{"formula": "wurtzite ZnO(0001) carrying 5.6 bridging OH groups per nm²", "case": "etch step *Zn + *OH + HF(g) + HF(g) → *Zn-F + HF(g) + H2O(g) (HF turning OH into H2O, with a second HF as the proton's relay), 1.08 nm² slab model", "xc": "r2SCAN+rVV10", "remark": "not checked against measurements; the polar slab has an unscreened field; the product is barely a minimum", "energy change on forming the adsorbed products from the separated reactants [eV]": -2.56, "energy cost of releasing both volatile products from the surface into the gas phase [eV]": 2.14}